Relaxed structures from a DFT study of interstitial Cu near the interface of amorphous Al2O3 on amorphous InGa3Zn2O8

They can include metastable forms and reference structures, such as a clean host or a free molecule. Learned potentials proposed many of the starting structures, and made any amorphous part.

A periodic cell (Al52CuGa30In10O158Zn20, charge +2, net moment 1 μB), relaxed in r2SCAN:
271
Lattice="11 0 0 0 11 0 0 0 25.3497" pbc="T T T"
O 7.813 9.337 0.144
Ga 8.364 3.841 0.157
O 0.265 9.955 0.237
In 2.515 3.903 0.421
Zn 7.279 0.223 0.56
Zn 3.635 0.691 0.639
Ga 9.561 9.172 0.822
Ga 5.58 5.178 0.979
O 3.735 5.54 1.048
O 8.912 5.504 1.02
O 6.283 7.03 0.992
Ga 3.156 7.311 1.065
O 5.767 3.189 1.197
In 10.934 6.159 1.194
O 1.367 7.752 1.24
O 2.983 2.29 1.656
O 8.929 3.013 1.71
O 3.272 10.103 1.676
O 0.303 0.969 1.756
Zn 10.86 2.867 1.766
Cu 8.038 6.953 1.832
Zn 1.396 10.028 1.872
O 8.918 10.517 2.116
O 6.199 0.359 2.178
O 9.771 7.79 2.24
O 0.769 4.478 2.329
Ga 6.027 2.111 2.624
O 3.944 7.791 2.704
O 5.927 5.373 2.877
Ga 10.189 0.359 3.171
Zn 8.361 4.05 3.203
Ga 5.588 7.168 3.283
O 7.278 7.96 3.338
Ga 2.793 1.995 3.432
Ga 3.823 9.844 3.4
In 7.232 10.084 3.477
O 0.342 9.835 3.57
Ga 10.734 8.092 3.827
O 4.615 2.47 3.874
O 7.273 2.524 3.908
O 0.908 6.711 3.903
Zn 4.714 4.488 4.008
O 2.785 0.307 4.056
Ga 1.236 4.786 4.096
O 10.033 1.825 4.292
Zn 2.762 7.123 4.339
O 5.377 9.752 4.361
O 1.762 2.939 4.574
O 3.062 5.222 4.697
O 8.494 5.201 4.668
Zn 8.261 7.028 4.727
O 8.655 10.705 4.892
O 2.931 8.903 4.984
Ga 8.294 1.572 5.147
O 5.163 7.206 5.133
Zn 1.57 10.341 5.12
O 9.767 7.982 5.42
Ga 5.382 2.35 5.602
O 5.785 4.153 5.736
O 0.486 4.632 5.838
Zn 10.705 2.819 5.868
O 6.623 1.082 6.024
Ga 4.582 8.834 5.953
Zn 4.733 5.857 6.387
O 8.77 2.743 6.562
In 2.404 3.8 6.566
In 7.671 4.704 6.595
O 0.468 10.208 6.637
Zn 10.748 6.199 6.727
In 9.171 9.651 6.704
O 3.951 2.332 6.767
O 4.509 10.422 6.964
O 7.115 9.155 7.146
O 1.382 7.016 7.331
Ga 6.285 10.778 7.334
O 0.936 2.377 7.463
O 9.152 5.754 7.557
O 6.229 6.053 7.632
Ga 0.861 8.671 7.745
Zn 1.451 0.489 7.817
O 3.612 5.058 7.75
O 4.176 8.042 7.781
O 8.931 0.189 8.178
O 10.11 8.636 8.348
Ga 4.449 1.893 8.48
In 8.07 2.117 8.548
O 6.139 1.129 8.659
Zn 2.886 6.683 8.707
Ga 3.844 9.786 8.678
O 7.125 3.984 8.765
In 6.181 7.827 8.776
O 1.974 9.602 8.803
O 3.177 0.702 8.932
Ga 5.387 4.832 8.9
Ga 0.378 2.726 9.238
Zn 8.827 5.103 9.342
O 9.648 3.215 9.559
O 5.503 9.695 9.587
O 4.543 3.285 9.672
O 0.265 0.88 9.767
O 1.631 3.954 9.801
Ga 9.508 7.874 9.889
Ga 9.607 10.96 9.911
O 4.854 6.289 9.958
O 7.784 7.287 9.961
Zn 1.94 0.077 10.405
O 10.068 6.222 10.438
O 2.054 6.957 10.543
Zn 6.29 0.206 10.564
O 8.194 1.025 10.598
Ga 3.1 3.351 10.82
O 9.838 9.438 10.956
In 0.778 5.392 11.207
O 3.04 9.777 11.24
O 2.476 1.757 11.502
In 9.19 2.603 11.721
Zn 7.894 6.327 11.753
Ga 4.493 6.355 11.773
Ga 2.214 8.284 11.85
O 5.326 1.016 12.032
O 3.54 4.686 12.026
O 0.032 3.537 12.065
O 8.186 4.45 12.094
O 6.121 6.916 12.401
Zn 3.707 0.124 12.508
O 10.31 1.029 12.781
Ga 1.086 1.542 12.765
Ga 9.898 9.103 12.841
O 3.513 7.473 12.93
O 8.538 7.848 12.954
O 0.669 8.338 12.97
O 0.711 5.658 13.295
O 1.988 0.027 13.44
Ga 6.202 1.862 13.377
Ga 6.78 8.257 13.532
O 8.05 2.113 13.608
O 6 3.675 13.635
O 6.601 10.054 13.747
Zn 4.117 4.122 13.752
Al 7.836 4.101 13.806
Al 0.199 4.077 13.858
O 1.405 2.777 14.02
Al 0.754 7.085 14.269
O 9.746 10.023 14.428
Ga 9.474 0.934 14.57
O 9.555 4.037 14.562
O 7.522 5.617 14.768
Al 3.786 7.517 14.773
O 4.237 5.718 14.974
O 3.432 9.319 15.05
O 5.548 1.37 15.091
O 5.799 7.631 15.068
Al 2.054 10.476 15.092
O 2.145 6.848 15.264
O 10.38 7.293 15.315
Al 6.516 10.857 15.289
O 3.339 3.445 15.498
Al 5.904 5.806 15.604
Al 8.818 6.502 15.695
Al 1.547 2.521 15.794
O 0.873 4.315 15.819
Al 2.579 5.16 15.834
O 8.106 0.382 15.895
O 10.587 1.916 15.856
Al 10.002 9.002 15.945
O 2.356 0.95 16.008
O 0.746 9.655 16.005
Al 4.85 2.712 16.14
O 8.31 8.221 16.06
Al 9.872 3.578 16.353
O 5.876 4.142 16.455
O 5.801 9.826 16.5
Al 6.641 8.229 16.714
Al 4.134 9.374 16.693
O 8.177 2.893 16.937
O 9.068 5.202 16.914
O 4.151 7.667 17.007
O 6.752 6.389 17.165
Al 7.392 4.445 17.343
Al 8.074 1.232 17.453
O 4.412 1.962 17.635
O 2.683 5.322 17.583
O 3.004 10.206 17.637
O 1.662 2.586 17.733
Al 1.246 9.635 17.732
Al 2.792 1.035 17.877
Al 2.982 6.994 18.136
O 10.291 9.132 18.065
O 10.439 3.488 18.164
O 1.516 7.976 18.223
O 6.643 0.66 18.323
Al 1.327 4.349 18.334
O 6.963 8.573 18.438
O 1.023 0.225 18.544
O 9.471 0.828 18.464
Al 0.038 1.817 18.497
O 0.254 5.741 18.602
Al 9.585 5.074 18.919
Al 7.368 6.871 18.905
Al 10.872 7.456 18.932
O 7.61 4.803 19.071
O 9.115 6.883 19.059
Al 5.23 1.602 19.188
Al 6.495 10.105 19.334
Al 9.557 10.253 19.317
O 3.499 0.968 19.649
O 4.873 9.376 19.699
O 3.59 6.818 19.77
O 6.011 2.976 20.128
O 2.045 4.249 20.057
O 6.107 6.503 20.113
O 0.599 1.911 20.208
O 8.057 10.076 20.22
Al 1.121 0.16 20.433
Al 6.28 4.752 20.5
O 5.815 0.514 20.617
O 9.895 4.703 20.648
O 2.255 9.753 20.605
O 0.294 7.522 20.661
Al 5.026 7.862 20.674
O 10.569 10.336 20.726
Al 3.917 10.531 20.661
Al 3.061 5.526 20.823
Al 1.434 3.029 21.215
Al 6.652 1.877 21.454
O 4.506 4.726 21.509
Al 0.163 5.828 21.482
Al 1.834 8.156 21.524
O 6.318 8.606 21.756
O 8.335 2.356 21.945
O 1.894 6.252 21.913
O 3.699 8.11 21.941
Al 7.713 9.584 21.89
O 7.293 4.894 22.02
Al 8.985 4.21 22.11
O 1.119 0.426 22.241
O 2.817 2.443 22.216
O 0.538 3.954 22.377
Al 10.74 10.205 22.541
O 4.024 10.922 22.494
Al 4.225 3.404 22.66
O 9.227 9.081 22.675
O 5.717 2.471 22.843
O 9.952 6.011 22.759
O 7.217 0.092 22.882
Al 2.584 0.833 23.022
O 0.92 8.855 23.024
Al 8.536 1.375 23.441
Al 6.7 5.754 23.449
Al 9.404 7.484 23.463
Al 5.49 10.791 23.513
Al 4.246 7.982 23.57
O 10.05 0.513 23.836
O 9.341 3.759 23.9
O 5.268 6.621 23.876
O 7.765 7.077 23.94
Al 0.104 4.005 24.043
O 5.392 9.19 24.283
O 4.102 3.487 24.422
O 2.156 0.624 24.688
Al 5.786 2.636 24.743
O 2.893 8.035 24.7
O 6.689 4.515 24.781
Al 1.078 8.441 24.78
O 5.261 0.866 24.915
O 7.623 1.942 24.876
Al 6.644 8.074 24.909
O 1.003 5.196 24.984
O 10.335 7.745 24.953
O 0.518 2.652 25.126
Al 0.421 0.821 25.176

A periodic cell (Al52CuGa30In10O158Zn20, charge +3), relaxed in r2SCAN:
271
Lattice="11 0 0 0 11 0 0 0 25.3497" pbc="T T T"
O 7.777 9.291 0.135
Ga 8.266 3.768 0.175
O 0.269 9.915 0.268
Zn 7.142 0.15 0.505
In 2.48 3.845 0.471
Zn 3.612 0.631 0.65
Ga 9.537 9.185 0.794
Ga 5.557 5.11 0.965
O 6.355 6.957 1.003
O 3.728 5.504 1.052
Ga 3.124 7.263 1.088
O 5.774 3.156 1.192
O 8.791 5.562 1.162
In 10.906 6.108 1.201
O 1.338 7.699 1.273
O 3.002 2.24 1.683
O 3.245 10.043 1.697
O 0.293 0.908 1.834
O 8.912 3.211 1.79
Zn 10.803 2.8 1.933
Cu 8.021 7.032 1.858
Zn 1.362 9.921 1.939
O 8.93 10.481 2.112
O 6.176 0.367 2.179
O 9.703 7.734 2.227
O 0.763 4.459 2.361
Ga 6.024 2.112 2.643
O 3.93 7.734 2.729
O 5.928 5.318 2.867
Zn 8.159 4.284 3.246
Ga 5.585 7.127 3.227
O 7.231 8.026 3.203
Ga 10.18 0.271 3.257
Ga 3.843 9.842 3.411
Ga 2.799 1.958 3.459
In 7.247 10.127 3.459
O 0.292 9.707 3.625
O 4.62 2.451 3.896
O 7.287 2.587 3.887
Ga 10.516 8.003 3.916
Zn 4.692 4.471 4.031
O 0.786 6.698 3.982
O 2.756 0.264 4.069
Ga 1.237 4.785 4.129
O 10.089 1.856 4.257
Zn 2.626 7.16 4.329
O 5.405 9.775 4.358
O 1.829 2.969 4.595
O 3.082 5.308 4.697
O 8.329 5.447 4.705
O 8.705 10.777 4.836
O 3.027 8.862 5.005
Ga 8.321 1.642 5.107
Zn 7.709 7.227 5.093
Zn 1.579 10.238 5.126
O 5.548 7.234 5.157
O 9.468 8.03 5.412
Ga 5.392 2.354 5.629
O 5.782 4.159 5.744
Zn 10.748 2.778 5.879
O 0.509 4.603 5.875
O 6.662 1.098 6.002
Ga 4.697 8.844 5.957
Zn 4.774 5.901 6.361
O 8.801 2.765 6.549
In 2.425 3.796 6.612
In 7.703 4.712 6.603
O 0.464 10.182 6.632
In 9.191 9.696 6.701
O 3.963 2.329 6.788
Zn 10.776 6.122 6.834
O 4.546 10.442 6.948
O 7.109 9.155 7.067
O 1.393 7.015 7.323
Ga 6.32 10.801 7.331
O 0.96 2.353 7.471
O 9.171 5.735 7.619
O 6.261 6.071 7.627
O 3.646 5.092 7.722
O 4.226 8.041 7.736
Zn 1.469 0.469 7.821
Ga 0.856 8.658 7.771
O 8.915 0.191 8.178
O 10.11 8.651 8.362
Ga 4.471 1.895 8.501
In 8.089 2.134 8.55
Ga 3.874 9.802 8.65
O 6.166 1.146 8.652
Zn 2.914 6.696 8.709
O 7.132 3.991 8.764
In 6.197 7.828 8.796
O 2.007 9.603 8.77
O 3.208 0.693 8.938
Ga 5.4 4.845 8.887
Ga 0.396 2.719 9.249
Zn 8.823 5.095 9.4
O 9.665 3.209 9.564
O 5.539 9.71 9.555
O 4.548 3.307 9.664
O 0.281 0.865 9.752
O 1.645 3.968 9.777
O 4.856 6.306 9.945
Ga 9.519 7.88 9.905
Ga 9.616 10.962 9.914
O 7.796 7.296 9.974
Zn 1.964 0.084 10.408
O 10.077 6.233 10.462
O 2.057 6.977 10.524
Zn 6.316 0.214 10.566
O 8.212 1.032 10.595
Ga 3.108 3.369 10.816
O 9.847 9.446 10.964
In 0.798 5.405 11.207
O 3.064 9.778 11.226
O 2.481 1.773 11.482
In 9.21 2.608 11.729
Zn 7.914 6.342 11.775
Ga 4.508 6.367 11.769
Ga 2.223 8.296 11.845
O 5.338 1.033 12.015
O 3.546 4.704 12.02
O 0.058 3.548 12.056
O 8.203 4.459 12.082
O 6.132 6.936 12.392
Zn 3.733 0.125 12.499
O 10.329 1.044 12.785
Ga 1.105 1.558 12.759
Ga 9.912 9.117 12.848
O 3.52 7.48 12.922
O 8.55 7.862 12.965
O 0.684 8.355 12.97
O 0.724 5.676 13.292
O 2.013 0.042 13.422
Ga 6.209 1.883 13.365
Ga 6.789 8.279 13.527
O 8.059 2.127 13.601
O 6.009 3.697 13.619
O 6.605 10.075 13.733
Zn 4.124 4.139 13.751
Al 7.85 4.111 13.798
Al 0.221 4.091 13.855
O 1.427 2.79 14.017
Al 0.768 7.102 14.271
O 9.754 10.044 14.428
O 9.572 4.039 14.549
Ga 9.489 0.953 14.573
O 7.541 5.63 14.761
Al 3.796 7.527 14.761
O 4.248 5.732 14.973
O 3.444 9.327 15.043
O 5.556 1.391 15.079
O 5.808 7.646 15.059
Al 2.075 10.496 15.075
O 2.159 6.861 15.269
O 10.396 7.319 15.32
Al 6.527 10.879 15.276
O 3.351 3.463 15.501
Al 5.918 5.821 15.592
Al 8.83 6.53 15.684
Al 1.572 2.535 15.791
O 0.88 4.329 15.807
Al 2.587 5.173 15.843
O 8.113 0.407 15.89
O 10.609 1.926 15.866
Al 10.014 9.031 15.947
O 2.383 0.963 16.002
O 0.767 9.682 15.987
Al 4.865 2.73 16.135
O 8.318 8.243 16.051
Al 9.903 3.599 16.34
O 5.897 4.158 16.441
O 5.814 9.849 16.487
Al 6.647 8.248 16.701
Al 4.15 9.388 16.682
O 8.205 2.917 16.939
O 9.098 5.226 16.903
O 4.177 7.684 17.021
O 6.77 6.404 17.155
Al 7.413 4.468 17.323
Al 8.084 1.253 17.448
O 4.439 1.992 17.639
O 2.687 5.328 17.597
O 3.042 10.231 17.645
O 1.684 2.598 17.73
Al 1.284 9.667 17.705
Al 2.822 1.061 17.877
O 10.291 9.164 18.029
Al 2.999 7.005 18.137
O 10.474 3.519 18.154
O 1.537 8.003 18.181
O 6.657 0.68 18.332
Al 1.336 4.352 18.365
O 6.956 8.594 18.427
O 1.041 0.233 18.536
O 9.475 0.839 18.462
Al 0.05 1.823 18.47
O 0.29 5.782 18.643
Al 9.603 5.105 18.875
Al 7.379 6.899 18.887
Al 10.88 7.516 18.855
O 9.132 6.918 19.021
O 7.64 4.832 19.052
Al 5.255 1.636 19.197
Al 6.501 10.126 19.329
Al 9.551 10.263 19.315
O 3.531 0.999 19.65
O 3.592 6.816 19.782
O 4.897 9.391 19.756
O 6.034 3.021 20.139
O 2.011 4.226 20.102
O 6.141 6.525 20.132
O 0.587 1.904 20.184
O 8.051 10.05 20.23
Al 1.108 0.169 20.428
Al 6.379 4.777 20.495
O 5.846 0.557 20.642
O 9.93 4.756 20.6
O 0.279 7.68 20.589
O 2.272 9.778 20.613
Al 5.023 7.857 20.7
O 10.553 10.356 20.729
Al 3.923 10.57 20.664
Al 3.036 5.518 20.831
Al 1.32 3.03 21.255
Al 0.07 6.029 21.302
Al 6.668 1.939 21.469
Al 1.833 8.192 21.512
O 4.478 4.765 21.578
O 1.787 6.244 21.84
O 6.29 8.601 21.837
Al 7.705 9.567 21.902
O 8.359 2.335 22.017
O 7.377 4.867 22.016
O 3.675 8.061 21.971
Al 9.173 4.195 22.149
O 1.103 0.425 22.241
O 2.734 2.498 22.271
O 0.2 3.651 22.436
Al 10.736 10.209 22.544
O 3.999 10.948 22.498
Al 4.186 3.415 22.68
O 9.987 6.06 22.679
O 9.226 9.075 22.683
O 7.212 0.044 22.936
O 5.687 2.474 22.853
Al 2.551 0.857 23.037
O 0.914 8.848 23.032
Al 6.742 5.713 23.431
Al 8.516 1.296 23.465
Al 9.419 7.477 23.455
Al 5.467 10.755 23.494
Al 4.231 7.963 23.597
O 10.044 0.475 23.884
O 5.343 6.661 23.939
O 9.293 3.928 24.027
O 7.804 7.027 23.952
Al 0.056 3.915 24.131
O 5.349 9.182 24.327
O 4.069 3.453 24.454
O 2.135 0.622 24.706
Al 5.746 2.606 24.735
O 2.869 7.977 24.721
O 6.639 4.489 24.774
Al 1.063 8.411 24.785
O 5.259 0.827 24.92
O 7.623 1.926 24.9
Al 6.621 8.014 24.852
O 0.99 5.141 24.993
O 10.327 7.71 24.968
Al 0.409 0.786 25.248
O 0.458 2.609 25.25

A periodic cell (Al52CuGa30In10O158Zn20, charge +3), relaxed in r2SCAN:
271
Lattice="11 0 0 0 11 0 0 0 25.3497" pbc="T T T"
Ga 8.337 3.764 0.047
O 7.818 9.315 0.12
In 2.476 3.86 0.322
O 0.341 10.014 0.253
Zn 7.146 0.155 0.502
Zn 3.626 0.718 0.657
Ga 9.587 9.271 0.781
Ga 5.599 5.113 0.936
O 6.423 6.951 0.947
O 3.767 5.492 0.989
Ga 3.175 7.243 1.039
O 5.781 3.163 1.148
O 8.859 5.623 1.088
In 10.957 6.21 1.291
O 1.415 7.793 1.296
O 0.275 1.083 1.719
O 2.991 2.335 1.656
O 8.928 3.265 1.69
O 3.294 10.147 1.724
Zn 10.847 2.967 1.756
Cu 8.068 7.069 1.822
Zn 1.425 9.865 1.904
O 8.958 10.556 2.09
O 6.192 0.392 2.177
O 9.724 7.812 2.247
O 0.717 4.555 2.425
Ga 6.052 2.147 2.619
O 3.978 7.753 2.661
O 5.953 5.337 2.833
Ga 10.246 0.401 3.145
Zn 8.189 4.313 3.182
Ga 5.611 7.147 3.201
O 7.249 8.053 3.166
Ga 2.797 2.049 3.431
Ga 3.884 9.98 3.434
In 7.282 10.152 3.446
O 0.315 9.813 3.577
O 7.338 2.616 3.832
O 4.638 2.497 3.859
Ga 10.536 8.109 3.925
Zn 4.68 4.518 3.984
O 0.799 6.792 3.983
O 2.776 0.372 4.098
Ga 1.25 4.863 4.165
Zn 2.662 7.24 4.19
O 10.101 1.865 4.274
O 5.439 9.827 4.37
O 1.865 3.052 4.606
O 3.104 5.403 4.665
O 8.341 5.457 4.667
O 3.043 8.928 4.942
O 8.663 10.798 4.868
Zn 7.741 7.24 5.043
Ga 8.325 1.663 5.086
O 5.564 7.263 5.127
Zn 1.588 10.306 5.108
O 9.477 8.071 5.409
Ga 5.357 2.401 5.611
O 5.763 4.197 5.704
Zn 10.733 2.823 5.875
O 0.51 4.645 5.897
Ga 4.693 8.86 5.93
O 6.642 1.169 5.992
Zn 4.742 5.931 6.324
O 8.788 2.801 6.526
In 2.403 3.8 6.645
In 7.678 4.736 6.563
O 0.48 10.194 6.622
In 9.178 9.73 6.695
O 3.956 2.349 6.795
Zn 10.756 6.156 6.844
O 4.523 10.461 6.932
O 7.096 9.192 7.087
Ga 6.298 10.838 7.27
O 1.366 7.029 7.37
O 0.934 2.367 7.475
O 9.129 5.78 7.588
O 6.231 6.088 7.603
O 3.636 5.108 7.711
O 4.21 8.056 7.697
Zn 1.453 0.486 7.83
Ga 0.844 8.686 7.777
O 8.943 0.234 8.158
O 10.095 8.701 8.373
Ga 4.469 1.901 8.503
In 8.067 2.144 8.515
O 6.155 1.129 8.647
Ga 3.861 9.813 8.63
O 7.104 3.999 8.729
Zn 2.913 6.719 8.7
In 6.183 7.842 8.777
O 2.001 9.614 8.788
O 3.193 0.712 8.945
Ga 5.373 4.859 8.859
Ga 0.367 2.725 9.26
Zn 8.8 5.107 9.361
O 9.629 3.215 9.539
O 5.485 9.685 9.584
O 4.54 3.315 9.663
O 0.274 0.874 9.763
O 1.643 3.963 9.762
O 4.833 6.316 9.929
Ga 9.498 7.884 9.893
Ga 9.612 10.954 9.894
O 7.779 7.282 9.961
Zn 1.964 0.105 10.425
O 10.077 6.233 10.417
O 2.072 6.989 10.534
Zn 6.289 0.192 10.559
O 8.191 1.008 10.582
Ga 3.1 3.364 10.817
O 9.828 9.444 10.964
In 0.803 5.424 11.161
O 3.031 9.793 11.269
O 2.467 1.789 11.528
In 9.157 2.576 11.702
Zn 7.885 6.323 11.762
Ga 4.48 6.371 11.756
Ga 2.214 8.299 11.869
O 5.322 1.014 12.021
O 0.013 3.539 11.957
O 3.523 4.706 12.017
O 8.204 4.448 12.1
O 6.111 6.918 12.383
Zn 3.725 0.106 12.544
O 10.319 1.073 12.81
Ga 1.105 1.555 12.813
Ga 9.89 9.091 12.842
O 3.507 7.468 12.938
O 8.528 7.842 12.951
O 0.664 8.329 12.974
O 0.676 5.644 13.269
Ga 6.19 1.865 13.37
O 1.994 0.049 13.467
Ga 6.769 8.253 13.527
O 8.04 2.117 13.605
O 5.991 3.678 13.617
Al 0.095 4.061 13.688
Zn 4.114 4.142 13.747
O 6.587 10.05 13.738
Al 7.828 4.09 13.81
O 1.315 2.851 14.06
Al 0.745 7.061 14.261
O 9.751 10.022 14.422
Ga 9.474 0.937 14.586
O 9.568 4.035 14.566
O 7.524 5.602 14.772
Al 3.778 7.501 14.788
O 4.243 5.709 14.987
O 3.414 9.309 15.041
O 5.538 1.365 15.079
O 5.807 7.62 15.066
Al 2.036 10.466 15.113
O 2.133 6.804 15.255
O 10.373 7.278 15.305
Al 6.512 10.856 15.281
O 3.324 3.436 15.484
Al 5.909 5.792 15.612
Al 8.817 6.487 15.704
Al 1.499 2.514 15.832
O 8.104 0.371 15.892
O 10.581 1.905 15.882
Al 2.591 5.139 15.866
Al 9.997 8.986 15.931
O 2.331 0.948 16.01
O 0.731 9.636 16.024
Al 4.835 2.703 16.134
O 0.888 4.287 16.101
O 8.313 8.211 16.062
Al 9.905 3.584 16.381
O 5.879 4.124 16.456
O 5.797 9.823 16.492
Al 6.639 8.223 16.704
Al 4.129 9.377 16.678
O 8.188 2.876 16.925
O 9.075 5.192 16.921
O 4.146 7.668 16.981
O 6.757 6.376 17.17
Al 7.406 4.419 17.337
Al 8.083 1.218 17.453
O 4.398 1.936 17.622
O 2.736 5.328 17.607
O 2.986 10.187 17.628
O 1.644 2.527 17.782
Al 1.227 9.604 17.756
Al 2.773 1.012 17.882
Al 3.005 6.997 18.14
O 10.297 9.098 18.105
O 10.399 3.461 18.231
Al 1.305 4.343 18.228
O 6.647 0.641 18.325
O 1.52 7.948 18.253
O 6.97 8.564 18.426
O 9.463 0.802 18.485
Al 0.031 1.798 18.541
O 1.009 0.189 18.578
O 0.246 5.712 18.661
Al 7.375 6.867 18.895
Al 9.581 5.048 18.976
Al 10.872 7.429 18.973
O 7.617 4.754 19.074
O 9.11 6.855 19.096
Al 5.218 1.564 19.165
Al 6.504 10.085 19.328
Al 9.563 10.229 19.337
O 3.505 0.926 19.643
O 4.892 9.343 19.713
O 3.641 6.818 19.761
O 2.067 4.228 20.002
O 6.002 2.936 20.111
O 6.137 6.484 20.116
O 8.056 10.032 20.235
O 0.586 1.883 20.254
Al 1.12 0.133 20.454
Al 6.269 4.723 20.459
O 5.809 0.468 20.615
O 2.255 9.718 20.614
O 0.282 7.488 20.71
Al 5.041 7.831 20.679
Al 3.914 10.49 20.66
O 9.846 4.731 20.76
Al 3.088 5.492 20.756
O 10.563 10.32 20.756
Al 1.478 3.029 21.179
Al 6.62 1.828 21.418
O 4.535 4.709 21.476
Al 0.238 5.781 21.522
Al 1.853 8.123 21.534
O 6.334 8.542 21.8
O 8.321 2.223 21.915
O 1.977 6.247 21.872
Al 7.739 9.51 21.895
Al 8.88 3.971 22.028
O 7.281 4.811 21.987
O 3.727 8.11 21.954
O 2.861 2.408 22.154
O 1.139 0.385 22.265
O 0.662 3.994 22.361
O 4.022 10.894 22.502
Al 4.244 3.38 22.611
Al 10.767 10.184 22.56
O 9.262 9.047 22.694
O 5.727 2.425 22.824
O 7.221 0.007 22.908
Al 2.6 0.844 23.013
O 10.348 6.036 23.032
O 0.938 8.83 23.047
Al 8.516 1.249 23.433
Al 6.756 5.728 23.402
Al 9.53 7.476 23.502
Al 5.485 10.746 23.498
Al 4.27 7.974 23.576
O 9.312 3.829 23.806
O 10.062 0.494 23.855
O 5.372 6.661 23.913
O 7.869 7.017 23.88
Al 0.053 4.336 23.952
O 5.407 9.172 24.31
O 4.112 3.468 24.375
O 2.178 0.761 24.692
Al 5.773 2.605 24.704
O 6.695 4.488 24.729
O 2.915 8.014 24.709
O 7.645 1.927 24.848
Al 6.693 8.019 24.817
Al 1.108 8.462 24.798
O 5.282 0.83 24.912
O 10.353 7.819 25.037
O 0.474 2.817 25.075
O 1.046 5.316 25.07
Al 0.44 0.935 25.18
